DFT results

Cr2 Fe1 (space group Fmmm)
functional: HSE06
calculated band gap: 0.0 eV

Co4 Fe1 Ni1 (11-20) (space group P3m1), film thickness 6.1 Å
functional: HSE06
calculated band gap: 0.0 eV

Ta2MoN3 (space group P-62m), (10-10) surface, 13.4 Å film
functional: HSEsol
calculated band gap: 0.0 eV

ordered KMgAs0.5Sb0.5 (space group P4mm)
functional: optB86b-vdW
calculated band gap: 1.1 eV